Computed values

Task: estimate the DFT-PBE result for Mg2SSe (space group P3m1) (at 4 GPa).
Answer: average electron effective mass 0.24 m_e

Task: estimate the DFT-r2SCAN result for tetragonal TiVC2 (space group P4/mmm).
Answer: density of electronic states g(E) within roughly 0.2 eV on either side of the Fermi level 0.418 states/eV per atom and Fermi-surface average of vF 4.504 10⁵ m/s